DFT results

tetragonal Sc5Fe2Au (space group I4/mcm, tetragonal) | DFT (r2SCAN) | E_form -0.24 eV atom⁻¹
orthorhombic TlAg2PO4 (space group I222, orthorhombic) | DFT (r2SCAN) | hole mass along the b-axis 0.81 m₀ | hole effective mass along the c axis 1.6 m₀ | hole effective mass along the a axis 2.7 m₀
LiTlMnBr4 (space group I-4) | r2SCAN+U+rVV10 | magnitude of m_s(Mn) with SOC 4.47 Bohr magnetons
tetragonal MoNiRhPt (space group I-4m2, tetragonal) | DFT (r2SCAN) | plasma energy 5.14 eV | root-mean-square Fermi velocity 4.40 ×10⁵ m/s | product of electrical resistivity ρ and carrier mean free path λ 8.78 ×10⁻¹⁶ Ω m² | minimum unscreened plasma frequency 5.04 eV | maximum plasma frequency 5.19 eV | resistivity–mean free path product along the best axis 8.42 ×10⁻¹⁶ Ω m²
orthorhombic BaIn2Te4 (space group Cccm, orthorhombic) | r2SCAN+rVV10 | ⟨q_Bader⟩(Ba) 1.45 e | ⟨q_Bader⟩(In) 0.83 e | ⟨q_Bader⟩(Te) -0.78 e
tetragonal NiPdAg (space group P4/nmm, tetragonal) | DFT (r2SCAN) | E_form 0.00 eV atom⁻¹
triclinic KNaAmF6 (space group P-1, triclinic) | DFT (r2SCAN) | effective mass of holes at 3° to the a-axis 22 m₀
orthorhombic K3MoO(SH)S3 (space group Pmn21, orthorhombic) | r2SCAN+rVV10 | K 3p electron count per atom (filled states) 6.0 | occupied K 3p band center relative to the valence band maximum -12.38 eV | Mo 4d electron count per atom (filled states) 4.4 | occupied Mo 4d band center relative to the valence band maximum -3.53 eV | O 2p electron count per atom (filled states) 4.7 | occupied O 2p band center relative to the valence band maximum -3.54 eV
hexagonal ScGaAl (space group P-6m2, hexagonal) | DFT (r2SCAN) | λ at the reflectance dip 510 nm | reflectance at the dip minimum 46 %
CaNiCu (space group Imma) | DFT (r2SCAN) | bulk modulus 88 GPa
Ba3Ni2Sb4 (space group C2/m) | r2SCAN+rVV10 | average imaginary part of the interband relative permittivity (800–2500 nm) 12
Sr11Ir4O24 (space group I41/a) | DFT (r2SCAN) | DOS at the Fermi level (SOC included) 0.33 per eV per atom